Computed values

With r2SCAN meta-GGA, we obtain for Ru6Pt4CuNiAl4 [I4/mmm] a crystal density of 12.32 g/cm³, an average nearest-neighbor distance ⟨d_NN⟩ of 2.610 Å, a lattice parameter a of 3.947 Å, a c of 27.98 Å, an average distance from Ni to its 12 nearest neighbors of 2.614 Å and an average distance from Cu to its 12 nearest neighbors of 2.614 Å.
With HSE06 hybrid DFT, we obtain for the (100) face of Ti-Rh-Pt-Au compound TiRhPtAu [I-4m2] (d_slab = 7.9 Å) (remark: doubtful: it includes the strain energy of another functional's geometry) a surface energy per unit area of 2.12 J m-2.